Simulation summary

formula  symmetry  theory  result  expt.
Sc3Zn8  Immm  r2SCAN meta-GGA  worst-axis ρ_0λ 23.8 ×10⁻¹⁶ Ω m²  -
SrMg2Ag4Zn  R-3m  r2SCAN meta-GGA  Mg NQCC (absolute value) 5.27 MHz; highest-frequency Mg NQR line 1.58 MHz; electric field gradient V_zz at Zn 0.47 ×10²¹ V/m²; asymmetry parameter of the electric field gradient at Zn 0.00; Zn NQCC (absolute value) 1.39 MHz; highest-frequency Zn NQR line 0.416 MHz  -
Ac4Bi2N2S  C2/m  r²SCAN+rVV10  shortest Ac–N distance 2.38 Å; shortest Ac–S distance 3.01 Å; shortest Bi–Bi distance 3.17 Å  -
La2Cu3Ga5  P-4m2  r2SCAN meta-GGA  unscreened Drude plasma frequency ħω_p 3.95 eV; smallest principal Drude plasma energy ħω_p 3.21 eV; ħω of the lowest plasmon 13.11 eV; LSPR quality factor −ε′/ε″ (λ = 633 nm) 0.17; solar absorptivity of the opaque material 37 %; luminous transmittance T_lum for a 10 nm thin film 17 %  -
Pt  Fm-3m  r2SCAN meta-GGA  unscreened Drude plasma frequency ħω_p 8.86 eV; LSPR quality factor −ε′/ε″ (λ = 633 nm) 1.2; solar absorptivity of the opaque material 19 %; luminous transmittance T_lum for a 10 nm thin film 17 %; mean ε2 over 800–2500 nm (interband only, no Drude term) 53  plasma energy = 5.1 eV
C13H11BrO2  P2_1  r²SCAN+rVV10  mean Bader basin volume V_Bader of C 9.2 Å^3; mean Bader basin volume V_Bader of H 6.4 Å^3; mean Bader basin volume V_Bader of O 16.1 Å^3; mean Bader basin volume V_Bader of Br 36.5 Å^3  -
K5CuSb2  R-3m  r²SCAN+rVV10 shifted to the HSE06 gap  refractive index perpendicular to the c axis at 589 nm 2.82; refractive index n in the crystallographic c direction at λ = 589 nm 4.05  -
BaCo2(P2O7)2  P-1  r²SCAN+U  maximum sphere-projected spin moment 3.08 μB  -